{"formula": "molybdenum phosphide (MoP)", "sg": "Pnma", "xc": "DFT (r2SCAN)", "highest phonon energy [meV]": 51}
{"formula": "InTi4N3", "sg": "P63/mmc", "xc": "DFT (r2SCAN)", "highest phonon energy [meV]": 75}